{"formula": "Re", "sg": "No. 194", "case": "Cr diffusion via vacancies, occupying the Re lattice site, associated with a missing Re atom", "xc": "PBEsol on r2SCAN geometries", "magnetic moment of Cr (in the lowest state) [μB]": 0}